DFT results

| crystal | system | functional | remark | log10(k1/s⁻¹), forward step, T = 200 °C | log10(k1/s⁻¹), forward step, T = 300 °C | log10(k1/s⁻¹), forward step, T = 400 °C |
|---|---|---|---|---|---|---|
| dissociation of adsorbed SiH3Cl into SiH2Cl* and H* on Si-terminated TaSi2(10-12) bearing 7.9 CH3O per nm² | 1.53 nm² cell | harmonic transition-state theory on r²SCAN+rVV10//rev-vdW-DF2 | the same calculation in rev-vdW-DF2 missed its lab check on clean surfaces' barriers; the surface itself rearranges; an adsorbed state may be short-lived; it may split as it lands; the layer has a lower arrangement that the search missed; the saddle has no imaginary mode on a rigid slab; the search may have missed a lower arrangement of the layer; may include a further rebuilding of the surface; the saddle is mainly another motion than the bond's breaking | 8.9 | 9.6 | 10.1 |